Calculated properties

| Formula | Space group | Theory | Remark | Enthalpy of mixing ΔH_mix from the I4mm end members CaAuZn2Ga and CaAuMg2Ga [meV/atom] |
|---|---|---|---|---|
| Ca2Au2MgZn3Ga2 | #5 | PET-MAD-S 1.6 (machine-learned potential) | doubtful: the cell and its end members may not have kept one structure | 0.527 |